* SiTeS(10$\bar{1}$) surface in C2/m, no. 12: r2SCAN+rVV10 surface energy γ 0.13 J/m2